Simulation summary

α-cristobalite SiO2(101) with 4.9 Q³ silanols/nm², O atom (in a molecule with no bond to the surface; bonded to C and Ni; one of 4 alike) of intact adsorbed Ni(acac)2, coverage 0.61 × 10¹⁴ cm⁻² | r2SCAN+rVV10 | oxygen–carbon bond length 1.27 Å | oxygen–nickel bond length 1.82 Å | height relative to the topmost heavy atom of the surface before adsorption 1.7 Å